DFT results

* D022 TaAl3 (space group I4/mmm), +2% uniaxial strain along [001]: DFT-PBE mean transverse strain ε$_{trans}$ -0.300 %